First-principles data

With r2SCAN, we obtain for an In atom (neighbours O at 2.06, 2.16, 2.23 and 2.27 Å; H at 1.87 Å; nearest metal In at 3.13 Å; 1.87 Å from the defect) at an O vacancy with one H 2.3 Å away (charge -1; as H on metal; the missing O was bonded to 3 In; the metals nearest to the vacant site are In at 1.3 Å, In at 2.0 Å, In at 2.5 Å, In at 3.7 Å and In at 3.8 Å) in a-InGaO (In:Ga = 3:1) (remark: such values missed their lab check, which had only other elements; a learned potential made the glass; the structure isn't a minimum in HSE06; it may ionize in a larger cell; metals trap two of the electrons, and in HSE06 such forms are almost never as stable as charge +1; the sign means little, as η is near 1) a quadrupole coupling C_Q of ¹¹⁵In of 283 MHz and a field-gradient asymmetry η of 0.90.
With HSE06 on r2SCAN geometries, we obtain for an In atom (bonded to 5 O at 2.04 to 2.24 Å) in amorphous InGaZnO_x (In/Ga/Zn molar ratio 3/1/1) (quenched sample no. 5, free of defects) (remark: such values missed their lab check, which had only other elements; a learned potential made the glass) a quadrupole coupling C_Q of ¹¹⁵In of 179 MHz.